Simulation summary

| Crystal | System | Theory | Remark | hop length d over the migration barrier [Å] | Maximum net displacement of a glass atom in the jump over the barrier [Å] | Single-hop migration barrier from the shallower site (coarser settings) [eV] | Barrier height of that single hop above the lower of its two minima, at coarser numerical settings [eV] |
|---|---|---|---|---|---|---|---|
| Ga2O3 in the amorphous state | one triplet O2 molecule, one amorphous cell, at the diffusion path's bottleneck, nearest atom 2 Å from its center in the gas-free matrix, minimum penetrant–matrix distance O–Ga 2.14 Å | r2SCAN+rVV10 | a learned potential made the glass; bonds of the glass change; the search can miss sites where the gas takes an electron or reacts; the gas only turns or shifts at the saddle; a lower path may be missing | 0.3 | 1.5 | 0.05 | 1.71 |